Simulation summary

At the DFT-r2SCAN level, the (010) surface of CGeSi₂ in Cm (8.3 Å thin film) shows a surface energy per unit area of 1.20 J/m2.
At the optB88-vdW level, S substituting for C (next to 4 Nb and 2 V) in Nb4VC5 in C2/m (1 in 15) shows a density of states N(E) averaged over approximately E_F ± 0.4 eV of 0.423 states/eV per atom.